Calculated properties

wurtzite aluminium nitride, N_i-N_i, charge +1, spin 1/2, about C1 symmetry, nucleus: Al with 4 N at 1.85 to 1.88 Å, 2.91 Å from the atom with the most spin by PBEsol on HSE06 geometries → quadrupole coupling eQVzz/h of ²⁷Al -4.11 MHz, net spin on the atom (in its Voronoi cell) 0.011 electrons
θ-aluminum(III) oxide, V_O-V_O, charge +1, spin 1/2, on the O site with 3 Al at a mean 1.83 Å and the O site with 3 Al at a mean 1.79 Å, about C1 symmetry, nucleus: Al with 3 O at 1.77 to 1.82 Å, 2.62 Å from the atom with the most spin by r2SCAN on HSE06 geometries (remark: this charge is never the stable one) → quadrupole coupling eQVzz/h of ²⁷Al 9.54 MHz, net spin on the atom (in its Voronoi cell) 0.081 electrons